{"formula": "Ni2 Si1", "sg": "Pnma", "case": "sodium at the nickel position, the lowest of the inequivalent sites, rich limits set by the pure elements or spontaneous vacancies, ignoring other compounds", "xc": "PBEsol on r2SCAN geometries", "remark": "not checked against measurements", "solution energy of Na under Ni-rich conditions, relative to bulk Na [eV]": 2.89, "solution energy of Na under Si-rich conditions, relative to bulk Na [eV]": 1.95}